Calculated properties

| Formula | Symmetry | Case | Functional | Remark | Result |
|---|---|---|---|---|---|
| ZrGeSi<sub>4</sub>N<sub>8</sub> | C2/m | - | DFT (PBEsol) | - | lattice constant a 9.872 Å; lattice constant b 5.734 Å; lattice constant c 5.735 Å |
| LiBSiO<sub>4</sub> | I-4 | neutral oxygen interstitial (O<sub>i</sub>), 35-atom cell, chemical potentials of the pure elements | TPSS | doubtful: it includes the strain energy of another functional's geometry | defect formation energy 2.34 eV |
| (10-10)-oriented Cd<sub>3</sub>SSe<sub>2</sub> surface | P-3m1 | 10.2 Å thin film | MACE-MPA-0 (machine-learned potential) | - | surface energy 0.43 J/m2 |
| BiScSb<sub>2</sub>Se<sub>6</sub> | - | manganese dopant on a scandium site (MnSc) in a sheet, 1-in-4 replacement | r2SCAN meta-GGA | - | net spin moment of the cell 4 μB; largest spin moment on one atom 3.944 μB |
| CuSrBaO<sub>3</sub> | Pmmn | - | r2SCAN meta-GGA | doubtful: it includes the strain energy of another functional's geometry | energy of formation -2.22 eV/atom |
| (11-20)-oriented AlBN<sub>2</sub> surface | P3m1 | 5.7 Å thin film | DFT-LDA | - | computed smallest direct gap 2.305 eV |
| MgZnAl4O8 | F-43m | neutral Li interstitial, 28-atom cell, from the pure elements | DFT (PBEsol) | - | defect formation energy 3.21 eV |
| (111)-oriented α′-InAg<sub>3</sub> surface | - | 9.6 Å thin film | DFT-LDA | - | work function 4.67 eV |
| (010)-oriented GaInS<sub>3</sub> surface | Cm | 7.6 Å thin film | r2SCAN+D3(BJ) | doubtful: it includes the strain energy of another functional's geometry | surface energy 0.36 J/m2 |
| Li2TaNbO6 | R3 | W substituting for Nb, 1 in 4 | DFT (PBE) | doubtful: it includes the strain energy of another functional's geometry | substitution energy 3.07 eV |
| CdHgS2 | R3m | (11-20) surface, 4.1 Å film | HSE06@PBE | - | ionization energy 6.31 eV |
| In<sub>2</sub>SeS | P-3m1 | atomically thin sheet, 1 layer thick | DFT-LDA | - | cleavage energy 0.20 J/m2 |
| (110)-oriented GeSiO<sub>4</sub> surface | I4<sub>1</sub>md | 8.6 Å thin film | rigid-ion Morse (force field) | - | surface energy 1.87 J/m2 |
| InB<sub>2</sub>N<sub>3</sub> | Cmc2<sub>1</sub> | - | DFT (PBEsol) | - | energy of formation -0.67 eV/atom |
| Pd<sub>3</sub>Ti<sub>2</sub>Si<sub>2</sub> | R3m | - | DFT (PBEsol) | - | lattice constant a 4.184 Å; lattice constant c 21.32 Å |
| (110)-oriented Heusler SnNi<sub>2</sub>Mn surface | - | 6.3 Å thin film | r2SCAN meta-GGA | - | net moment 1.19 μB/atom |
| Ag<sub>3</sub>Sb | Pmmn | silicon dopant on an antimony site (SiSb), 25% Si doping, +1% biaxial strain in the (010) plane | DFT (PBE) | - | density of states within about 0.4 eV of the Fermi level 0.277 states/eV per atom |
| (110)-oriented BC8 Si surface | - | H-terminated 7.1 Å slab | RPBE | - | ionization energy 4.65 eV |
| WSSe | P-3m1 | sheet, 1 layer | HSE06 hybrid DFT | doubtful | ionization energy 6.18 eV |
| Cd<sub>3</sub>SeTe<sub>2</sub> | C2 | neutral tellurium vacancy defect (VTe), 24-atom cell, chemical potentials of the pure elements | r2SCAN meta-GGA | doubtful: it includes the strain energy of another functional's geometry | defect formation energy 2.40 eV |
| Na3BiSe4 | I-43m | neutral Bi vacancy, 32-atom cell, from the pure elements | WC | doubtful: it includes the strain energy of another functional's geometry | defect formation energy 0.47 eV |
| InGaSe2 | R3m | sheet, 3 layers | SCAN | doubtful | electron affinity 4.29 eV |
| SnSi<sub>3</sub> | P3 | - | DFT-LDA | - | computed band gap 0.24 eV |
| 3R-MoS<sub>2</sub> | - | atomically thin sheet, 1 layer thick | non-SCC DFTB+LJ (tight binding) | - | computed band gap 2.13 eV |